Simulation summary

Crystal & Space group & Case & Theory & Remark & Result \\
\hline
homogeneous gas reaction in which RhH(CO)$_{3}$ oxidatively adds HF to afford RhH$_{2}$F(CO)$_{3}$ & - & - & ωB97M-V//ωB97X-D3(BJ) & this method missed its lab check on transition metals' reaction enthalpies & heat of reaction ΔH at 298 K 47.3 kJ/mol; reaction Gibbs energy Δ$_{r}$G at 100 °C and 1 bar 99.0 kJ/mol; reaction Gibbs energy Δ$_{r}$G at 200 °C and 1 bar 113.1 kJ/mol; reaction Gibbs energy Δ$_{r}$G at 300 °C and 1 bar 127.2 kJ/mol; reaction Gibbs energy Δ$_{r}$G at 400 °C and 1 bar 141.3 kJ/mol \\
COH* dissociation into OH* and C* on Ir(100) & - & - & rev-vdW-DF2 & not checked against measurements & ΔE of reaction with adsorbates at infinite separation -0.17 eV \\
α-cristobalite SiO2(101) with 4.9 single silanols per nm² & - & band of the O-H stretch of OH bonded to Hf (the 3rd highest in wavenumber of 3 such; one mode per cell) at the reacting site after the step O-Hf(C5H5)(OH)2* + H2O → O-Hf(OH)3* + CpH (earlier: HfCp(NMe2)3 binds at O-H and loses NMe2 as HNMe2, then H2O replaces the grafted group's NMe2 with OH, releasing HNMe2 (twice)), 1.6 nm² cell & rev-vdW-DF2 & the product may have lower forms & mean bond distance of the stretching bonds 0.972 angstrom \\
Cu2O & Pn-3m & Ti on Cu's site & HSE06 & - & nearest-neighbour Ti–O distance, charge state 0 1.75 angstrom; magnitude of the Ti displacement from its lattice site for defect charge 0 0.56 angstrom \\
decomposition of Si$_{2}$H$_{6}$* to SiH$_{3}$SiH$_{2}$* + H* over Ni/Si-terminated NiSi(111) in the presence of coadsorbed CH$_{2}$CHCH$_{2}$ (1.7 nm⁻²) & - & surface cell area 1.16 nm² & optB88-vdW//rev-vdW-DF2 & the same calculation in rev-vdW-DF2 missed its lab check on clean surfaces' barriers; an adsorbed state may be short-lived; it may split as it lands & E$_{TS}$ − E$_{IS}$, with the adsorbed reactant as initial state 0.24 eV \\
monoclinic HfO$_{2}$ & P2$_{1}$/c & magnesium–nitrogen defect pair (Mg$_\text{Hf}$–N$_\text{O}$), charge 0, spin 1/2, on the O site with 3 Hf at a mean 2.08 Å, about C1 symmetry, nucleus: O with 1 N at 1.37 Å, 1 Mg at 2.16 Å and 1 Hf at 2.19 Å, 1.37 Å from the atom with the most spin & DD-PBE0 on HSE06 geometries & - & ¹⁷O A$_{iso}$ -17.4 MHz; A$_{dip}$(¹⁷O) (A∥ = A$_{iso}$ + 2A_dip) -32.9 MHz; eQV_zz/h at the ¹⁷O nucleus -12.4 MHz; spin-up minus spin-down electron count in the atom's Voronoi cell 0.180 electrons \\
zinc-blende SiGe & - & boron–fluorine defect pair (B$_\text{Ge}$–F$_\text{i}$), an ordered alloy, charge -1, spin 1/2, about Cs symmetry, nucleus: Si with 4 Ge at 2.39 to 2.40 Å, 5.51 Å from the atom with the most spin & r²SCAN on HSE06 geometries & this charge is never the stable one; probably depends on the cell's size & spin-up minus spin-down electron count in the atom's Voronoi cell 0.035 electrons \\
AlN(10$\bar{1}$0) (clean surface) & - & C atom (bonded to 2 H and 2 C; one of 2 alike) of intact adsorbed Ru(EtCp)2, adsorbed at a surface density of 0.59 × 10¹⁴ per cm² & r²SCAN ΔSCF on r²SCAN+rVV10 geometries & not checked against measurements; partly dissociated, with a bond stretched by over 18% & core-level C 1s binding-energy shift (relative to C bonded to 2 H and 2 C in gaseous Ru(EtCp)2) -0.15 eV; initial-state part of the C 1s shift (relative to C bonded to 2 H and 2 C in gaseous Ru(EtCp)2) 0.68 eV; final-state (screening) part of the C 1s shift (relative to C bonded to 2 H and 2 C in gaseous Ru(EtCp)2) -0.83 eV \\
the reaction AlH(CH3)2* → AlH(CH3)* + CH3* on Al-terminated Al3Ta(110) precovered with 8.6 CH3O per nm² & - & 1.4 nm² cell & harmonic transition-state theory on optB88-vdW//rev-vdW-DF2 & the same calculation in rev-vdW-DF2 missed its lab check on clean surfaces' barriers; the surface itself rearranges; the layer rearranges into a lower form than its reference; an adsorbed state may be short-lived; the layer rearranges into a higher form than its reference, and a lower one may exist; the layer has a lower arrangement that the search missed; only an estimate, as no saddle converged & log10 of the reverse rate constant in s⁻¹ at 300 °C, per site at unit coverages 2.1 \\
m-ZrO$_{2}$ & - & chlorine–fluorine defect pair (Cl$_\text{O}$–F$_\text{O}$), charge -1, spin 1/2, on the O site with 3 Zr at a mean 2.09 Å and the O site with 3 Zr at a mean 2.09 Å, about C1 symmetry, nucleus: Cl with 4 Zr at 2.41 to 3.04 Å, 1 F at 2.64 Å and 3 O at 2.64 to 2.76 Å, part of the defect, 2.49 Å from the atom with the most spin & PBEsol on HSE06 geometries & this charge is never the stable one; the isotropic part lacks core polarization; in a test radical the isotropic part was over 25% off the all-electron value & ³⁵Cl isotropic HFCC -1.19 MHz; ³⁵Cl dipolar hyperfine constant T (A∥ = a$_{iso}$ + 2T) 0.44 MHz \\
Al$_{3}$Sc & Pm$\bar{3}$m & B atoms randomly occupying interstitial sites, c = 5.8/100 per lattice site & PBEsol & - & shortest B–B distance 2.99 angstrom; closest B···Sc contact 2.18 angstrom; closest B···Al contact 2.05 angstrom; shortest Sc–Sc distance 3.74 angstrom; closest Sc···Al contact 2.76 angstrom; shortest Al–Al distance 2.80 angstrom \\
monoclinic HfO$_{2}$(001) film on an amorphous SiO$_{2}$ substrate & - & O atom (bonded to 1 Al at 1.81 Å and 2 Hf at 2.16 to 2.33 Å; bonded to the added Al; 1.9 Å into the monoclinic HfO2 from the interface) at an O vacancy with 2 Al in place of 2 Hf beside it (charge 0; 1.3 Å into the monoclinic HfO2 from the interface) in a stack & HSE06 & one small model of the interface & IAO partial charge on O in the ground state -0.89 e \\
(0001) surface of β-Si$_{3}$N$_{4}$ terminated by NH$_{2}$ (6.0 nm⁻²) and NH (6.0 nm⁻²) & - & etch step (*N)2SnF2 + HF(g) + H2O(g) → (*N)SnF3···*NH + H2O(g) (HF adding across the Sn-N back bond, with H2O as the proton's relay; once the site has reacted with 1 HF; Sn in place of the reacting Si atom; the site also has a dative bond to *NH2), 1.50 nm² surface cell & rev-vdW-DF2//r²SCAN+rVV10 & not checked against measurements; a proton is already shared or passed in the adsorbed state & energy change on co-adsorbing the two unreacted molecules (negative means bound) -1.42 eV \\
aqueous cleavage of the Si-P bond of Si(OH)3-PH2 (a cluster model of phosphorus-doped silicon) by F⁻ & - & 3 additional explicit water molecules, 1 M etchant, associative mechanism & ωB97M-V/SMD//B3LYP-D4 & this method missed its lab check & in vacuo electronic energy contribution to the free energy of activation at 25 °C -121.6 kJ/mol; implicit solvation contribution to the free energy barrier at 25 °C 81.5 kJ/mol; zero-point energy contribution to the Gibbs free energy of activation at 25 °C 15.2 kJ/mol; thermal enthalpy part of the Gibbs energy barrier at 25 °C -3.9 kJ/mol; entropic contribution (−TΔS‡) to the Gibbs free energy of activation at 25 °C 62.8 kJ/mol \\
single O vacancy in the near-interface region of an amorphous Al$_{2}$O$_{3}$/($\bar{2}$01)-oriented β-Ga$_{2}$O$_{3}$ structure & - & 3-coordinated site (all Al) in amorphous Al$_{2}$O$_{3}$, 1.1 Å away from interface 1 & TASK & one site in one model; a metastable level in HSE06; the same calculation in HSE06 missed its lab check & (+1/0) defect level above E$_{V}$ of β-Ga$_{2}$O$_{3}$ 2.77 eV \\
In$_{0.5}$Ga$_{0.5}$As(110) (clean surface) & - & surface Ga atom (bonded to 3 As, and to P of the adsorbate; 0.6 Å below the adsorbate-free surface's top heavy atom) beside intact adsorbed PH3, adsorbed at a surface density of 0.69 × 10¹⁴ per cm² & r²SCAN ΔSCF on r²SCAN+rVV10 geometries & its lab check passed, but had no case like this; the alloy is an ordered stand-in & ΔE$_{B}$(Ga 2p3/2) relative to the substrate line 0.07 eV; initial-state Ga 2p3/2 chemical shift referenced to the substrate signal -0.10 eV; relaxation contribution to the Ga 2p3/2 chemical shift with respect to the substrate peak 0.17 eV \\